Calculated properties

Ge3 Hf1 O8 in Cc, No. 9 by optPBE-vdW (remark: doubtful: it includes the strain energy of another functional's geometry) => energy relative to the P2 order 5.661 meV/atom